Calculated properties

With r²SCAN, we obtain for EuCu4P3 [#123] an avg. Bader vol. (Eu) of 17.3 Å^3, an avg. Bader vol. (Cu) of 12.2 Å^3 and an avg. Bader vol. (P) of 17.8 Å^3. Calculations on Sc6RhBi2 [#189] with r²SCAN yield an avg. Bader vol. (Sc) of 14.2 Å^3, an avg. Bader vol. (Rh) of 40.1 Å^3 and an avg. Bader vol. (Bi) of 41.9 Å^3. Calculations on AgZn2BO4 [#121] with r²SCAN yield an avg. Bader vol. (Ag) of 16.4 Å^3, an avg. Bader vol. (Zn) of 9.8 Å^3, an avg. Bader vol. (B) of 1.2 Å^3 and an avg. Bader vol. (O) of 11.4 Å^3. With r²SCAN+rVV10, we obtain for C11H10Cl2N2NiO [P-1] an avg. Bader vol. (N) of 12.8 Å^3, an avg. Bader vol. (H) of 6.1 Å^3, an avg. Bader vol. (Ni) of 11.2 Å^3, an avg. Bader vol. (C) of 10.4 Å^3, an avg. Bader vol. (O) of 14.8 Å^3 and an avg. Bader vol. (Cl) of 29.9 Å^3. Calculations on K2NiF4-type Sr2VO4 with r²SCAN+U yield an avg. Bader vol. (Sr) of 16.3 Å^3, an avg. Bader vol. (V) of 6.7 Å^3 and an avg. Bader vol. (O) of 13.6 Å^3. Calculations on Sc3Mg3Pd2 [#189] with r²SCAN yield an avg. Bader vol. (Sc) of 13.5 Å^3, an avg. Bader vol. (Mg) of 15.9 Å^3 and an avg. Bader vol. (Pd) of 38.2 Å^3. With r²SCAN, we obtain for Sc2CoCu [#123] an avg. Bader vol. (Sc) of 11.2 Å^3, an avg. Bader vol. (Co) of 21.6 Å^3 and an avg. Bader vol. (Cu) of 21.4 Å^3. With r²SCAN+rVV10, we obtain for C8H14N4S [P-1] an avg. Bader vol. (C) of 8.5 Å^3, an avg. Bader vol. (H) of 6.3 Å^3, an avg. Bader vol. (N) of 12.9 Å^3 and an avg. Bader vol. (S) of 30.5 Å^3. With r²SCAN, we obtain for Ti4Ni5Cu [#123] an avg. Bader vol. (Ti) of 9.9 Å^3, an avg. Bader vol. (Ni) of 15.4 Å^3 and an avg. Bader vol. (Cu) of 11.9 Å^3. With r²SCAN, we obtain for Y(CO3)2 [#122] an avg. Bader vol. (Y) of 12.0 Å^3, an avg. Bader vol. (C) of 3.1 Å^3 and an avg. Bader vol. (O) of 14.3 Å^3. Calculations on Sn3P4 [#12] with r²SCAN yield an avg. Bader vol. (Sn) of 21.1 Å^3 and an avg. Bader vol. (P) of 24.4 Å^3. With r²SCAN, we obtain for GaSi23 [#223] an avg. Bader vol. (Ga) of 19.5 Å^3 and an avg. Bader vol. (Si) of 21.3 Å^3. With r²SCAN, we obtain for ScMg2Ag3 [#123] an avg. Bader vol. (Sc) of 11.9 Å^3, an avg. Bader vol. (Mg) of 6.4 Å^3 and an avg. Bader vol. (Ag) of 29.2 Å^3. With r²SCAN, we obtain for Na2DyWO4(PO4) [#73] an avg. Bader vol. (Na) of 9.8 Å^3, an avg. Bader vol. (Dy) of 12.6 Å^3, an avg. Bader vol. (W) of 11.8 Å^3, an avg. Bader vol. (P) of 2.7 Å^3 and an avg. Bader vol. (O) of 17.4 Å^3. Calculations on Sc5Sb2P [#62] with r²SCAN yield an avg. Bader vol. (Sc) of 13.6 Å^3, an avg. Bader vol. (Sb) of 37.1 Å^3 and an avg. Bader vol. (P) of 30.2 Å^3. Calculations on Ba2Rh4BiSb3 [P-4m2] with r²SCAN yield an avg. Bader vol. (Ba) of 25.1 Å^3, an avg. Bader vol. (Rh) of 22.1 Å^3, an avg. Bader vol. (Bi) of 24.5 Å^3 and an avg. Bader vol. (Sb) of 24.5 Å^3. With r²SCAN, we obtain for NiPt6Al2 [#69] an avg. Bader vol. (Ni) of 10.2 Å^3, an avg. Bader vol. (Pt) of 18.2 Å^3 and an avg. Bader vol. (Al) of 4.4 Å^3. Calculations on As2O3 [P21] with r²SCAN+rVV10 yield an avg. Bader vol. (As) of 17.2 Å^3 and an avg. Bader vol. (O) of 15.0 Å^3. Calculations on C5H12Br3Cu2N [P-1] with r²SCAN+rVV10 yield an avg. Bader vol. (N) of 10.1 Å^3, an avg. Bader vol. (H) of 6.1 Å^3, an avg. Bader vol. (Cu) of 14.7 Å^3, an avg. Bader vol. (C) of 8.3 Å^3 and an avg. Bader vol. (Br) of 33.9 Å^3. With r²SCAN, we obtain for Y3TeO7 [#63] an avg. Bader vol. (Y) of 12.6 Å^3, an avg. Bader vol. (Te) of 11.1 Å^3 and an avg. Bader vol. (O) of 14.4 Å^3. With r²SCAN+rVV10, we obtain for C17H12BrN3O6 [P-1] an avg. Bader vol. (C) of 9.9 Å^3, an avg. Bader vol. (H) of 6.0 Å^3, an avg. Bader vol. (O) of 16.2 Å^3, an avg. Bader vol. (N) of 6.9 Å^3 and an avg. Bader vol. (Br) of 36.0 Å^3. Calculations on Sc4MgCu2Au [#166] with r²SCAN yield an avg. Bader vol. (Sc) of 12.6 Å^3, an avg. Bader vol. (Mg) of 8.9 Å^3, an avg. Bader vol. (Cu) of 30.4 Å^3 and an avg. Bader vol. (Au) of 32.0 Å^3. With r²SCAN, we obtain for Pd2AuTe3 [#164] an avg. Bader vol. (Pd) of 18.5 Å^3, an avg. Bader vol. (Au) of 24.1 Å^3 and an avg. Bader vol. (Te) of 26.9 Å^3. With r²SCAN+rVV10, we obtain for CrV2Se6 [C2/m] an avg. Bader vol. (Cr) of 9.9 Å^3, an avg. Bader vol. (V) of 9.6 Å^3 and an avg. Bader vol. (Se) of 26.4 Å^3. With r²SCAN+rVV10, we obtain for Li3(NH3)12AsSe4 [#217] an avg. Bader vol. (Li) of 3.4 Å^3, an avg. Bader vol. (As) of 17.1 Å^3, an avg. Bader vol. (N) of 18.3 Å^3, an avg. Bader vol. (H) of 4.0 Å^3 and an avg. Bader vol. (Se) of 36.8 Å^3. With r²SCAN, we obtain for Y2CuSi3 [#44] an avg. Bader vol. (Y) of 15.5 Å^3, an avg. Bader vol. (Cu) of 18.1 Å^3 and an avg. Bader vol. (Si) of 20.9 Å^3. With r²SCAN, we obtain for YSc2Mg5 [#139] an avg. Bader vol. (Y) of 23.8 Å^3, an avg. Bader vol. (Sc) of 18.6 Å^3 and an avg. Bader vol. (Mg) of 26.2 Å^3. With r²SCAN, we obtain for Ba2VS3F2 [#62] an avg. Bader vol. (Ba) of 24.5 Å^3, an avg. Bader vol. (V) of 10.8 Å^3, an avg. Bader vol. (S) of 31.7 Å^3 and an avg. Bader vol. (F) of 14.7 Å^3. With r²SCAN, we obtain for ZnPdF5 [C2/c] an avg. Bader vol. (Zn) of 9.9 Å^3, an avg. Bader vol. (Pd) of 12.8 Å^3 and an avg. Bader vol. (F) of 14.6 Å^3. Calculations on Am4Pd3Au [Pmm2] with r²SCAN yield an avg. Bader vol. (Am) of 23.7 Å^3, an avg. Bader vol. (Pd) of 24.9 Å^3 and an avg. Bader vol. (Au) of 27.2 Å^3. With r²SCAN, we obtain for BaAuAl2Sn [#107] an avg. Bader vol. (Ba) of 26.4 Å^3, an avg. Bader vol. (Au) of 35.9 Å^3, an avg. Bader vol. (Al) of 12.9 Å^3 and an avg. Bader vol. (Sn) of 34.4 Å^3. With r²SCAN, we obtain for Ni5Cu2Al [#139] an avg. Bader vol. (Ni) of 12.2 Å^3, an avg. Bader vol. (Cu) of 10.9 Å^3 and an avg. Bader vol. (Al) of 4.9 Å^3.